Calculations on Ag2F3 (R-3c) (started as R-3c) with DFT (PBEsol) yield an energy of formation of -0.99 eV/atom. Calculations on Ti2GaC MAX phase (P63/mmc) (+3% biaxial strain in the (11-20) plane) with SevenNet-0 (machine-learned potential) yield a volume of 14.3 Å³/atom.